Calculated properties

Q: What does DFT-r2SCAN give for AlAu3Hf (Pm-3m)?
A: The states at Fermi level with spin-orbit coupling is 0.43 per eV per atom.

Q: What does DFT-r2SCAN give for Ti8AlSn2 (C2/m)?
A: The states at Fermi level with spin-orbit coupling is 0.70 per eV per atom.

Q: What does DFT-r2SCAN give for Al4AgIrY2 (Amm2)?
A: The states at Fermi level with spin-orbit coupling is 0.36 per eV per atom.

Task: estimate the DFT-r2SCAN result for Sn2CuCa (Cmcm).
Answer: states at Fermi level with spin-orbit coupling 0.32 per eV per atom

Q: What does DFT-r2SCAN give for SnAl4Ag3Sr2 (P-4m2)?
A: The states at Fermi level with spin-orbit coupling is 0.38 per eV per atom.

Q: What does DFT-r2SCAN give for Pt6MoTa (Pmm2)?
A: The states at Fermi level with spin-orbit coupling is 0.52 per eV per atom.

Q: What does DFT-r2SCAN give for GaPd9Ta2 (P4/mmm)?
A: The states at Fermi level with spin-orbit coupling is 0.55 per eV per atom.

Q: What does DFT-r2SCAN give for AuPtMg3 (Fmmm)?
A: The states at Fermi level with spin-orbit coupling is 0.36 per eV per atom.

Q: What does r²SCAN+rVV10 give for GeNb3Te6 (Pnma)?
A: The states at Fermi level with spin-orbit coupling is 0.33 per eV per atom.

Task: estimate the DFT-r2SCAN result for SnGaIn2 (P4/mmm).
Answer: states at Fermi level with spin-orbit coupling 0.45 per eV per atom

Q: What does DFT-r2SCAN give for Hf2MoCu (Fm-3m)?
A: The states at Fermi level with spin-orbit coupling is 0.67 per eV per atom.

Task: estimate the DFT-r2SCAN result for La2TiPt4Ge3 (P-4m2).
Answer: states at Fermi level with spin-orbit coupling 0.64 per eV per atom

Task: estimate the DFT-r2SCAN result for ordered Hf0.5Ti0.5Rh3 (P4/mmm).
Answer: states at Fermi level with spin-orbit coupling 0.86 per eV per atom and cohesive energy with spin-orbit coupling 5.99 eV/atom

Q: What does DFT-r2SCAN give for CrMoW4 (P4/mmm)?
A: The states at Fermi level with spin-orbit coupling is 0.47 per eV per atom.

Q: What does r²SCAN+U give for IrCoAsO6 (P-31c)?
A: The states at Fermi level with spin-orbit coupling is 0.12 per eV per atom.

Q: What does DFT-r2SCAN give for ordered HfAs0.5P0.5 (P63/mmc)?
A: The states at Fermi level with spin-orbit coupling is 0.23 per eV per atom.

Task: estimate the DFT-r2SCAN result for BiAu3Ca (Cmcm).
Answer: states at Fermi level with spin-orbit coupling 0.43 per eV per atom

Q: What does DFT-r2SCAN give for SrPtRuO6 (P312)?
A: The states at Fermi level with spin-orbit coupling is 0.47 per eV per atom.

Q: What does DFT-r2SCAN give for Cu3OsCl8 (C222)?
A: The states at Fermi level with spin-orbit coupling is 0.35 per eV per atom and the cohesive energy with spin-orbit coupling is 3.12 eV/atom.

Task: estimate the r²SCAN+rVV10 result for ThCeRb2Se4 (P2/m).
Answer: states at Fermi level with spin-orbit coupling 0.67 per eV per atom

Q: What does DFT-r2SCAN give for IrNiSrB2 (I-4m2)?
A: The states at Fermi level with spin-orbit coupling is 0.35 per eV per atom.

Task: estimate the DFT-r2SCAN result for Ca2MnAu4Ga3 (P-4m2).
Answer: states at Fermi level with spin-orbit coupling 0.42 per eV per atom

Task: estimate the DFT-r2SCAN result for Ag5TeO4 (C2/m).
Answer: states at Fermi level with spin-orbit coupling 0.10 per eV per atom

Q: What does DFT-r2SCAN give for Y3Rh2IrZn3 (P-62m)?
A: The states at Fermi level with spin-orbit coupling is 0.50 per eV per atom and the cohesive energy with spin-orbit coupling is 4.45 eV/atom.

Task: estimate the DFT-r2SCAN result for Ca6Si2Bi (Immm).
Answer: states at Fermi level with spin-orbit coupling 0.37 per eV per atom

Q: What does DFT-r2SCAN give for ZnPtPdNi (I-4m2)?
A: The states at Fermi level with spin-orbit coupling is 0.72 per eV per atom.

Q: What does DFT-r2SCAN give for MnIrSi (P-62m)?
A: The states at Fermi level with spin-orbit coupling is 0.26 per eV per atom and the cohesive energy with spin-orbit coupling is 5.42 eV/atom.

Q: What does DFT-r2SCAN give for Sn2Ni2Sr (P4/nmm)?
A: The states at Fermi level with spin-orbit coupling is 0.57 per eV per atom.

Task: estimate the DFT-r2SCAN result for CaAu2Ga (Pnma).
Answer: states at Fermi level with spin-orbit coupling 0.26 per eV per atom

Task: estimate the r²SCAN+rVV10 result for PtLa4Te2S (P2/m).
Answer: states at Fermi level with spin-orbit coupling 0.60 per eV per atom

Q: What does DFT-r2SCAN give for Ti3PtC (Cmcm)?
A: The states at Fermi level with spin-orbit coupling is 0.49 per eV per atom and the cohesive energy with spin-orbit coupling is 6.24 eV/atom.

Q: What does DFT-r2SCAN give for PtBa2Si3 (Pmm2)?
A: The states at Fermi level with spin-orbit coupling is 0.51 per eV per atom.